Simulation summary

At the PBEsol level, Ba4Mo8N17 in P312, #149 (wavelength: 555, thickness: 200) shows a smallest principal plasma frequency ħω_p of 0.25 eV, a principal plasma energy ratio ħω_p,mid/ħω_p,max of 1, an optical reflectivity at a wavelength of 555 nm of 29 %, a plasmonic figure of merit −ε′/ε″ at 555 nm of 0.00, a L* of 60 and a colour coordinate a* of -7. At the r2SCAN+rVV10 level, CsLuI3 in P6_3/mmc, #194 shows a smallest principal plasma frequency ħω_p of 1.22 eV and a solar absorptance of a flat surface of 80 %. At the r2SCAN+rVV10 level, Ag2ZnCl6 in C2 shows a smallest principal plasma frequency ħω_p of 0.18 eV, a solar absorptance of a flat surface of 65 %, a plasmonic figure of merit −ε′/ε″ at 633 nm of 0.00, an optical reflectivity at a wavelength of 633 nm of 40 % and a polarization-dependent reflectance difference (633 nm) of 71 points. According to r²SCAN, layered perovskite Sr2MoO4 in I4/mmm, #139 has a smallest principal plasma frequency ħω_p of 0.20 eV, a solar absorptance of a flat surface of 66 %, a plasmonic figure of merit −ε′/ε″ at 633 nm of 0.00, an optical reflectivity at a wavelength of 633 nm of 26 %, a visible light transmittance of a film 10 nm thick of 80 % and a polarization-dependent reflectance difference (633 nm) of 43 points. According to PBEsol, BaRh2Al2 in I4/mmm, #139 (wavelength: 633, thickness: 10) has a smallest principal plasma frequency ħω_p of 4.36 eV, an optical reflectivity at a wavelength of 633 nm of 56 %, a plasmonic figure of merit −ε′/ε″ at 633 nm of 0.11, a L* of 80, a colour coordinate a* of 2 and a yellowness (b*) of -3. At the r²SCAN level, TiSCl in Pmmn, #59 shows a smallest principal plasma frequency ħω_p of 0.56 eV, a solar absorptance of a flat surface of 63 %, a plasmonic figure of merit −ε′/ε″ at 633 nm of 0.00, an optical reflectivity at a wavelength of 633 nm of 19 %, a visible light transmittance of a film 10 nm thick of 62 % and a polarization-dependent reflectance difference (633 nm) of 16 points. At the r2SCAN+rVV10 level, Li5Al6H4 in P-3m1, #164 (wavelength: 633, thickness: 10) shows a smallest principal plasma frequency ħω_p of 0.56 eV, an optical reflectivity at a wavelength of 633 nm of 86 %, a plasmonic figure of merit −ε′/ε″ at 633 nm of 0.43, a L* of 95, a colour coordinate a* of -1 and a yellowness (b*) of 1. At the r²SCAN level, In4NbMoS4 in Pm, #6 (wavelength: 633, thickness: 10) shows a smallest principal plasma frequency ħω_p of 2.59 eV, an optical reflectivity at a wavelength of 633 nm of 58 %, a plasmonic figure of merit −ε′/ε″ at 633 nm of 0.44, a L* of 77, a colour coordinate a* of 6 and a yellowness (b*) of 3. At the r²SCAN level, IrO2 in P-3m1, #164 shows a smallest principal plasma frequency ħω_p of 0.68 eV, a solar absorptance of a flat surface of 61 %, a plasmonic figure of merit −ε′/ε″ at 633 nm of 0.00, an optical reflectivity at a wavelength of 633 nm of 26 % and a visible light transmittance of a film 10 nm thick of 89 %. At the r2SCAN+rVV10 level, Hg4TaCl6 in Cmcm, #63 shows a smallest principal plasma frequency ħω_p of 0.23 eV, a solar absorptance of a flat surface of 58 %, a plasmonic figure of merit −ε′/ε″ at 633 nm of 0.00, an optical reflectivity at a wavelength of 633 nm of 45 %, a visible light transmittance of a film 10 nm thick of 73 % and a polarization-dependent reflectance difference (633 nm) of 67 points. At the r²SCAN level, RuIr3B in P3m1, #156 (wavelength: 633, thickness: 10) shows a smallest principal plasma frequency ħω_p of 4.00 eV, an optical reflectivity at a wavelength of 633 nm of 68 %, a plasmonic figure of merit −ε′/ε″ at 633 nm of 0.29, a L* of 86, a colour coordinate a* of -1 and a yellowness (b*) of 2. At the r²SCAN level, CaYSe2 in P4/mmm, #123 shows a smallest principal plasma frequency ħω_p of 4.46 eV, a solar absorptance of a flat surface of 52 %, a plasmonic figure of merit −ε′/ε″ at 633 nm of 0.28, an optical reflectivity at a wavelength of 633 nm of 26 % and a luminous transmittance T_lum at a film thickness of 10 nm of 91 %. According to r2SCAN+rVV10, ZnAs in F-43m, #216 has a smallest principal plasma frequency ħω_p of 6.40 eV, a solar absorptance of a flat surface of 25 %, a plasmonic figure of merit −ε′/ε″ at 633 nm of 2.67, an optical reflectivity at a wavelength of 633 nm of 82 %, a visible light transmittance of a film 10 nm thick of 66 % and a polarization-dependent reflectance difference (633 nm) of 0 points. At the PBEsol level, SrCu2GeSb in P4/nmm, #129 (wavelength: 532, thickness: 10) shows a smallest principal plasma frequency ħω_p of 3.12 eV, a principal plasma energy ratio ħω_p,mid/ħω_p,max of 1, an optical reflectivity at a wavelength of 532 nm of 39 %, a plasmonic figure of merit −ε′/ε″ at 532 nm of 0.00, a L* of 69 and a colour coordinate a* of 3. At the r²SCAN level, BaRhCd2F in I4/mmm, #139 (wavelength: 633, thickness: 10) shows a smallest principal plasma frequency ħω_p of 0.69 eV, an optical reflectivity at a wavelength of 633 nm of 53 %, a plasmonic figure of merit −ε′/ε″ at 633 nm of 0.33, a L* of 76, a colour coordinate a* of 3 and a yellowness (b*) of 10. According to r²SCAN, CaIrB in P-6m2 has a smallest principal plasma frequency ħω_p of 2.75 eV, a solar absorptance of a flat surface of 47 %, a plasmonic figure of merit −ε′/ε″ at 633 nm of 0.00, an optical reflectivity at a wavelength of 633 nm of 30 %, a visible light transmittance of a film 10 nm thick of 36 % and a polarization-dependent reflectance difference (633 nm) of 8 points. At the r²SCAN level, NaBaCd4As4 in P2/m, #10 (wavelength: 1550, thickness: 10) shows a smallest principal plasma frequency ħω_p of 1.61 eV, an optical reflectivity at a wavelength of 1550 nm of 57 %, a plasmonic figure of merit −ε′/ε″ at 1550 nm of 0.43, a L* of 60, a colour coordinate a* of 1 and a yellowness (b*) of -11. According to r2SCAN+rVV10, PdTeBr in P42/mmc has a smallest principal plasma frequency ħω_p of 1.39 eV, a solar absorptance of a flat surface of 48 %, a plasmonic figure of merit −ε′/ε″ at 633 nm of 0.00, an optical reflectivity at a wavelength of 633 nm of 57 %, a visible light transmittance of a film 10 nm thick of 36 % and a polarization-dependent reflectance difference (633 nm) of 42 points. According to r2SCAN+rVV10, PbZrCl2 in P-6m2, #187 has a smallest principal plasma frequency ħω_p of 0.51 eV, a solar absorptance of a flat surface of 50 %, a plasmonic figure of merit −ε′/ε″ at 1550 nm of 5.74, an optical reflectivity at a wavelength of 1550 nm of 71 % and a polarization-dependent reflectance difference (1550 nm) of 74 points. At the r²SCAN level, MgTi3N4 in Pm-3m shows a smallest principal plasma frequency ħω_p of 5.62 eV, a solar absorptance of a flat surface of 48 %, a plasmonic figure of merit −ε′/ε″ at 633 nm of 0.00, an optical reflectivity at a wavelength of 633 nm of 10 %, a visible light transmittance of a film 10 nm thick of 70 % and a polarization-dependent reflectance difference (633 nm) of 0 points. According to PBEsol, CaMgAl in Imma (wavelength: 300, thickness: 10) has a smallest principal plasma frequency ħω_p of 4.66 eV, an optical reflectivity at a wavelength of 300 nm of 60 %, a plasmonic figure of merit −ε′/ε″ at 300 nm of 0.97, a L* of 84, a colour coordinate a* of 2 and a yellowness (b*) of 6. At the r²SCAN level, Lu2B2N in R-3m shows a smallest principal plasma frequency ħω_p of 3.37 eV, a solar absorptance of a flat surface of 61 %, a plasmonic figure of merit −ε′/ε″ at 633 nm of 0.00, an optical reflectivity at a wavelength of 633 nm of 38 % and a visible light transmittance of a film 10 nm thick of 37 %. At the r²SCAN level, HfTaB4 in P6/mmm, #191 (wavelength: 633, thickness: 10) shows a smallest principal plasma frequency ħω_p of 7.09 eV, a lowest plasmon energy ħω_pl of 23.02 eV, an optical reflectivity at a wavelength of 633 nm of 61 %, a plasmonic figure of merit −ε′/ε″ at 633 nm of 0.46, a L* of 80 and a colour coordinate a* of 0.00. At the r2SCAN+rVV10 level, ordered Ba0.5Ca0.5AcTe2 in R-3m, #166 shows a smallest principal plasma frequency ħω_p of 3.30 eV, a solar absorptance of a flat surface of 62 % and a plasmonic figure of merit −ε′/ε″ at 800 nm of 0.48. At the PBEsol level, Li2Pt2B in P4/mbm (wavelength: 633, thickness: 10) shows a smallest principal plasma frequency ħω_p of 4.21 eV, a principal plasma energy ratio ħω_p,mid/ħω_p,max of 0.90, an optical transmission window width above the lowest-energy plasmon of 0.20 eV, an optical reflectivity at a wavelength of 633 nm of 28 %, a plasmonic figure of merit −ε′/ε″ at 633 nm of 0.00 and a L* of 63. At the r²SCAN level, Li3Al2 in R-3m, #166 shows a smallest principal plasma frequency ħω_p of 5.23 eV, a solar absorptance of a flat surface of 44 %, a plasmonic figure of merit −ε′/ε″ at 633 nm of 0.00, an optical reflectivity at a wavelength of 633 nm of 49 %, a polarization-dependent reflectance difference (633 nm) of 14 points and a principal plasma energy ratio ħω_p,mid/ħω_p,max of 1. According to r2SCAN+rVV10, MgPtPb in F-43m, #216 has a smallest principal plasma frequency ħω_p of 6.83 eV, a solar absorptance of a flat surface of 30 % and a principal plasma energy ratio ħω_p,mid/ħω_p,max of 1. At the r²SCAN level, CaY2S3 in P-3m1, #164 shows a smallest principal plasma frequency ħω_p of 1.76 eV, a solar absorptance of a flat surface of 39 % and a visible light transmittance of a film 200 nm thick of 0.0 %. At the PBE level, Y2Sb2TeI in P4/nmm, #129 (wavelength: 633, thickness: 10) shows a smallest principal plasma frequency ħω_p of 0.20 eV, an optical reflectivity at a wavelength of 633 nm of 39 %, a plasmonic figure of merit −ε′/ε″ at 633 nm of 0.00, a L* of 69, a colour coordinate a* of 3 and a yellowness (b*) of -2. According to r²SCAN, LuN6 in P63/m has a smallest principal plasma frequency ħω_p of 0.99 eV, a solar absorptance of a flat surface of 51 %, a plasmonic figure of merit −ε′/ε″ at 800 nm of 2.03, an optical reflectivity at a wavelength of 800 nm of 70 %, a visible light transmittance of a film 10 nm thick of 53 % and a polarization-dependent reflectance difference (800 nm) of 13 points. According to r2SCAN+rVV10, RbK2Te3 in Cmcm, #63 has a smallest principal plasma frequency ħω_p of 0.37 eV, a solar absorptance of a flat surface of 62 %, a plasmonic figure of merit −ε′/ε″ at 633 nm of 3.62, an optical reflectivity at a wavelength of 633 nm of 39 %, a visible light transmittance of a film 10 nm thick of 97 % and a polarization-dependent reflectance difference (633 nm) of 85 points. According to r2SCAN+rVV10, Ti6C3O4 in C2/m, #12 (wavelength: 633, thickness: 10) has a smallest principal plasma frequency ħω_p of 2.24 eV, an optical reflectivity at a wavelength of 633 nm of 38 %, a plasmonic figure of merit −ε′/ε″ at 633 nm of 0.00, a L* of 65, a colour coordinate a* of 1 and a yellowness (b*) of 16.